First-principles data

Q: What does r²SCAN+rVV10 give for SrTh₂N₂F₄ [I4/mmm]?
A: The mean sound velocity (Debye average) is 2.98 km s⁻¹, the longitudinal sound velocity along the fastest direction is 5.61 km s⁻¹, the minimum sound velocity over all directions is 2.31 km s⁻¹, the characteristic acoustic impedance of the polycrystalline material is 38.1 MRayl and the minimum lattice thermal conductivity at 300 K (Cahill model) is 0.83 W/(m K).